First-principles data

| formula | symmetry | case | functional | remark | result |
|---|---|---|---|---|---|
| 2H-aluminum nitride | - | N_i, charge +3, Cs symmetry, local vibrational mode: the only one, mainly a stretch of N-N | RPBE at r²SCAN's lattice | - | harmonic wavenumber 2009 cm⁻¹ |
| a free-standing (100) film of 6 cation layers cut from polar orthorhombic (Pca21) HfO2 | - | polar axis c, 1×2 cell, bare, doped with 1 Ce for Hf per 51 Å² cell, dopants in the second cation layer | PBEsol on r²SCAN+rVV10 geometries | not checked against measurements | solution energy per cerium atom from fluorite CeO2, releasing monoclinic HfO2 0.519 eV per Ce; dopant-induced shift in the vacuum-level step ΔE_vac (dopant side minus far side) -0.10 eV |
| TaC (tantalum carbide) | Fm-3m | in tension along [110], other stresses relaxed | r2SCAN | - | lateral strain normal to both the tensile axis and [001] at 1% elongation -0.4 %; lateral strain normal to both the tensile axis and [001] at 2.5% elongation -0.9 %; lateral strain normal to both the tensile axis and [001] at 5% elongation -1.7 %; lateral strain normal to both the tensile axis and [001] at 7.5% elongation -2.4 % |
| amorphous In-Ga-Zn-O (In:Ga:Zn = 3:1:2) | - | Ga atom (bonded to 4 O; 3.54 Å from the defect) at an O vacancy holding two H (charge +2; as one H on metal and a hydroxyl; the missing O was bonded to 4 In; nearest metals In at 2.1 Å, In at 2.3 Å, In at 2.3 Å, In at 2.6 Å and Ga at 3.5 Å) | r2SCAN | such values missed their lab check; a learned potential made the glass | ⁷¹Ga C_Q 24.1 MHz; quadrupole asymmetry parameter η 0.16 |
| B on Si's site with added H near the interface of pseudomorphic Si0.75Ge0.25 on Si(001) | - | 0.7 Å into the Si0.75Ge0.25 from interface 1 | HISS | one site in one model; not checked against measurements | reaction energy ΔE of passivation by atom exchange with H2 molecules, for a Fermi level in the middle of the Si0.75Ge0.25 band gap (ΔE < 0 if exothermic) 0.56 eV |
| pristine (0001) facet of Co | - | ordered monolayer of the carboxylic acid C13H23F3O2 (R-COOH → RCOO* + ½ H2, R = 12,12,12-trifluorododecyl), 3.81 molecules per nm², 1 per cell | rev-vdW-DF2 | this kind of calculation missed its lab check; such tilts were far too large | chain tilt angle from the surface normal 46 deg |
| InGaZnO4:Pb (R3m, 25% substitution on the Ga site, [Pb] = 3.1×10²¹ cm⁻³) | - | crystal with Ga and Zn in separate layers, periodic array of neutral dopants, at the undoped r2SCAN lattice, no spin-orbit coupling | TASK on r²SCAN geometries | not checked against measurements; its carriers are neither clearly free nor bound | calculated majority-spin in-gap impurity band centroid above the valence band edge 1.96 eV; calculated energy of the in-gap impurity band bottom in the majority-spin channel with respect to the valence band edge 1.04 eV; calculated highest energy of the dopant-induced gap band in the majority spin channel with respect to the VBM 2.24 eV; fractional occupation of the majority-spin impurity band in the band gap 87 %; fraction of the majority-spin in-gap impurity band localized on Pb 36 %; fraction of the majority-spin in-gap impurity band localized on the nearest neighbors of Pb 51 % |
| A-lanthanum oxide | - | Hf_La-N_O associate, charge +3, at a 4-fold site of O, C1 symmetry | r2SCAN | - | d(N–O) at the defect 1.368 Å; total spin magnetic moment 1 μ_B |
| gaseous Rh(MeCp)(CO) | - | name: carbonyl(methylcyclopentadienyl)rhodium | G0W0@ωB97X-D3(BJ)//ωB97X-D3(BJ) | not checked against measurements; a ground state's spin is unsure | vertical ionization energy from occupied level 7 (counted from the HOMO, degenerate levels as one) 12.8 eV; vertical ionization energy from occupied level 8 (counted from the HOMO, degenerate levels as one) 13.1 eV; vertical ionization energy from occupied level 9 (counted from the HOMO, degenerate levels as one) 13.6 eV; vertical ionization energy from occupied level 10 (counted from the HOMO, degenerate levels as one) 14.2 eV; vertical ionization energy from occupied level 11 (counted from the HOMO, degenerate levels as one) 14.6 eV; vertical ionization energy from occupied level 12 (counted from the HOMO, degenerate levels as one) 14.8 eV |
| gas-phase formation of Ni(CH2CHCH2)Cl and Si(CH2CHCH2)(CH3)3 from Ni(CH2CHCH2)2 and SiCl(CH3)3 via ligand exchange | - | - | transition-state theory with Eckart tunneling on PW6B95-D3(BJ)//ωB97X-D3(BJ) | not checked against measurements | log10 k_HPL at 100 °C (k in cm³/molecule/s) -30.9; log10 k_HPL at 200 °C (k in cm³/molecule/s) -27.5; log10 k_HPL at 300 °C (k in cm³/molecule/s) -25.4; log10 k_HPL at 400 °C (k in cm³/molecule/s) -23.8 |
| Mo3Si | Pm-3n | added Mo atom, having taken the site of one Si, which it pushed off | RPBE + dilute-defect thermodynamics | not checked against measurements | effective energy of formation of the defect at low temperature, stoichiometric crystal 7.28 eV |
| Si(111), with one H on each top Si atom, after 7.8 exchanges per nm² of H for Cl | - | one impact of a neutral 25 eV Ar atom, incident along the normal, on a line that passes 1.72 Å from Cl 2.1 Å above the top and 1.72 Å from Si at the top, slab at 0 K | RPBE molecular dynamics | not checked against measurements; one trajectory, not a mean | largest depth attained by Ar along the inward normal from the uppermost host atom (negative above it) 2.37 Å; greatest recoil energy of any of the slab's atoms 4.09 eV |
| the aqueous cleavage of the Sc-N bond of ScF2(H2O)-NHSc(OH)2(H2O) (a cluster model of ScN) by HF | - | 3 further explicit waters, etchant at 1 mol/L, a path on which the metal first binds the new group | r²SCAN-D4/SMD//B3LYP-D4 | this method missed its lab check; the change with temperature is unreliable; the metal has fewer neighbors than in many solids, so may react far more easily than its film; the metal may hold too few waters; ωB97M-V's barriers on metals are below measured ones; forms with a further bridge, which can be much lower, were left out | log₁₀(k_TST/s⁻¹) per bond (80 °C, [etchant] = 1 M) 6.4 |
| the reaction Al(C2H5)2* → Al(C2H5)* + C2H5* on Al/Cu-terminated θ-CuAl2(101) | - | - | optB88-vdW//rev-vdW-DF2 | the same calculation in rev-vdW-DF2 missed its lab check | activation energy from the adsorbed reactant 0.47 eV |
| Zr3Al | Pm-3m | C_i-V_Al associate | r²SCAN + defect scattering theory | not checked against measurements; probably only metastable against splitting into two defects | Δρ_0/c in the dilute limit 21.5 μΩ cm per at.% |
| B atom adsorbed on Rh(111) at a B precoverage of 23.5 nm⁻² | - | 1.57 nm² cell | rev-vdW-DF2 | the surface itself rearranges; the layer has a lower arrangement that the search missed; the search may have missed a lower arrangement of the layer | shortest adsorbate-surface B-B bond length 1.60 Å; shortest B-Rh distance (adsorbate B, surface Rh) 2.22 Å |
| α-cristobalite SiO2(101) slab terminated by 4.9 single Si–OH groups per nm² of surface | - | etch step (*CH2)(*O)2SiF + CH3F(g) → (*CH2)(*O)SiF2 + *OCH3 (CH3F breaking the Si-O back bond; CH2 in place of one of the site's O neighbours), 1.63 nm² cell | r²SCAN+rVV10 | - | final-state length of the newly formed Si–F bond 1.61 Å; final-state length of the newly formed O–C bond 1.45 Å |
| Ga-on-Hf substitutional defect near the amorphous HfO2/amorphous InGa3Zn2O8 heterointerface | - | 1.9 Å into the amorphous HfO2 from interface 1, at a site bonded to 6 O, Fermi level at the VBM of amorphous InGa3Zn2O8, against α-Ga and hcp Hf | r2SCAN | one site in one model; not checked against measurements | E_f (q = 0) 6.88 eV; E_f (q = -1) 7.69 eV |
| HfSiO4 | I41/amd | Mn on Si's site, with the pure elements as reservoirs | r²SCAN with HSE06 band edges | not checked against measurements | formation energy (E_F = E_g/2) 4.45 eV; preferred defect charge q with the electron chemical potential at mid-gap -1 e |
| amorphous In-Ga-Zn oxide (In:Ga:Zn = 1:3:2) | - | O atom (bonded to 2 Ga and 1 Zn; 2.94 Å from the defect) at an O vacancy (charge +2; the missing O was bonded to 1 In and 2 Ga; nearest metals Ga at 2.4 Å, In at 2.5 Å, Ga at 2.5 Å, Zn at 2.9 Å and Zn at 3.3 Å) | r2SCAN | not checked against measurements; a learned potential made the glass; without the cell's charged background, about 0.2 eV higher per unit of positive charge; with the core hole its sign may differ | initial-state O 1s core-level shift (CLS) from the mean O binding energy in the defect-free film 0.16 eV; O 1s binding energy shift in the initial-state approximation, relative to the same atom without the defect 0.21 eV |
| the aqueous oxidation of the Si-Ge bond of Si(GeH3)(OH)2-GeH3 (a cluster model of SiGe) by HO2⁻ | - | 2 further explicit waters, etchant at 1 mol/L, multistep oxidation | r²SCAN-D4/SMD//B3LYP-D4 | this method missed its lab check; no saddle was found, so a constrained structure stands in for it | G_rel of the 1st TS (forming Si–O bond, 25 °C, zero at separated reactants) 21.1 kJ/mol |
| single layer of SnS-type PbGeSSe with Ge and Se in the upper sublayer and Pb and S in the lower sublayer | - | in a form with the polar displacement along the diagonal, on its own relaxed lattice | PBEsol | not checked against measurements | energy relative to the polar phase 4.52 meV per 4-atom cell |
| h-boron nitride | - | O_N-O_N associate, at the measured lattice, charge -1, spin 1/2, about C1 symmetry, nucleus: B with 2 N at 1.45 to 1.48 Å and 1 B at 1.63 Å, 1.63 Å from the atom with the most spin | PBEsol on HSE06 geometries | - | isotropic ¹¹B hyperfine coupling constant 12.4 MHz; dipolar hyperfine coupling T of ¹¹B (A∥ = a_iso + 2T) 14.9 MHz; C_Q(¹¹B) 3.18 MHz; atomic spin population (Voronoi partitioning) 0.200 electrons |
| monoclinic zirconia | P21/c | Rh_Zr, charge +2, spin 3/2, about C1 symmetry, nucleus: Zr with 7 O at 2.03 to 2.29 Å, 3.8 Å from the atom with the most spin | PBEsol on HSE06 geometries | a lower, rearranged state exists | atomic spin population (Voronoi partitioning) -0.008 electrons |